DFT-PBE predicts that Al1 Cu2 O4 Sc1 in P-3m1 (remark: without LO-TO splitting) has a highest Γ-point phonon frequency of 732 cm^-1.
DFT-PBE predicts that Mo2 Ni2 W1 in C2/m (uniaxially strained by -1% along [100]) has a DOS within ~0.2 eV of EF of 0.652 states/eV per atom, an energy relative to the unstrained structure of 1.391 meV per atom and a σ_uniaxial (tensile > 0) of -3.351 GPa.